Computed values

rearranged form of amorphous SiO2 with free OH, then modified (added HF: 5.5 per nm²), recoil ejection of HF from the surface, kick along the outward normal to the group HF as a whole, which has no covalent bonds to the surface and whose F lies 2.78 Å below the highest atom, 1.45 nm² cell at 0 K, one trajectory after a recoil of 1.144 eV
functional: r²SCAN molecular dynamics
remark: may be off, as the trajectory didn't conserve energy well; a learned potential made the glass
atomic-sphere magnetic moment of the HF group at t = 134.8 fs: 0.00 μ_B
atomic-sphere magnetic moment of the HF group at t = 163.3 fs: 0.00 μ_B
atomic-sphere magnetic moment of the HF group at t = 197.8 fs: 0.00 μ_B

clean m-HfO₂(-111), one impact of a neutral 25 eV C atom, normally incident, aim offset 0.1 Å from the highest Hf atom, line passing O (at the top) at 1.69 Å and Hf (0.9 Å below the top) at 0.10 Å, slab 0 K
functional: r²SCAN molecular dynamics
remark: not checked against measurements; one trajectory, not a mean
number of original slab bonds still broken between the remaining atoms after relaxation: 0.00